Simulation summary

[rev-vdW-DF2 with spin-orbit coupling] vdW heterojunction of 1L CdCl₂ on 1L GaSe with antiparallel AbbA-CbA stacking order, stacking written from the bottom layer up, anion sites capitalized, lattice mismatch fully accommodated by strain (remark: not checked against measurements): calculated E_gap = 1.53 eV
[PBEsol on HSE06 geometries] zircon-type hafnium(IV) silicate, Mn incorporated on the Hf sublattice, charge -2, spin 5/2, about D2d symmetry, nucleus: Si with 4 O at 1.60 to 1.64 Å, 3.61 Å from the atom with the most spin, mean of 4 alike: net spin within the atom's Voronoi cell = 0.005 electrons
[rev-vdW-DF2//r²SCAN+rVV10] α-cristobalite SiO₂(101) with a single-silanol surface concentration of 4.9 × 10¹⁴ cm⁻², reaction Sn-O-H* + SiH3(NiPr2) → Sn-O-SiH3* + HNiPr2 (next cycle's ligand exchange; following O-H* + SnCl4 → O-SnCl3* + HCl and then O-SnCl3* + H2O → O-SnCl2(OH)* + HCl and then O-SnCl2(OH)* + H2O → O-SnCl(OH)2* + HCl and then O-SnCl(OH)2* + H2O → O-Sn(OH)3* + HCl; the grafted Sn is bonded to one O and one OH of the surface), slab area 1.63 nm² per cell (remark: not checked against measurements; the starting surface has a lower form): energy change on reactant adsorption (adsorbed minus separated) = -0.75 eV, reaction energy at the best site found, after byproduct desorption and relative to the separated reactants = -0.68 eV
[r²SCAN+rVV10] fluorinated anatase TiO₂(101) surface holding 5.2 bridging and 5.2 terminal F per nm², surface Ti atom (bonded to 2 F and 4 O, and to O of the adsorbate; 1.5 Å below the adsorbate-free surface's top heavy atom) beside intact adsorbed MeOH, areal coverage of 0.86 per square nanometer: smallest bonded Ti–F distance = 1.76 angstrom, longest Ti-F bond distance = 1.96 angstrom, smallest bonded Ti–O distance = 1.89 angstrom, longest Ti-O bond distance = 2.23 angstrom, Ti(surface)-O(adsorbate) bond distance = 2.18 angstrom